Calculated properties

Task: estimate the mBEEF result for Co4AgIr in P4/mmm.
Answer: net magnetization 1.3 μB/atom